ZnInGaO4 in R3m, arsenic replacing oxygen (As_O), 1 × 10²⁰ cm⁻³ defects of charge -1 on oxygen sites surrounded by 1 Ga and 3 Zn, ordered structural model, phonon scattering by carriers ignored, mean over crystal directions
functional: HSE06 (partly with r2SCAN force constants) + T-matrix and Boltzmann transport
remark: the same calculation in r2SCAN missed its lab check on dopants that give free carriers; the defect's scattering is probably a little low; the change in the bonds probably reaches beyond the atoms calculated; the real, disordered material conducts heat much less well
kL (T = 200 K): 26.7 W m⁻¹ K⁻¹
kL (T = 400 K): 12.9 W m⁻¹ K⁻¹
kL (T = 600 K): 8.70 W m⁻¹ K⁻¹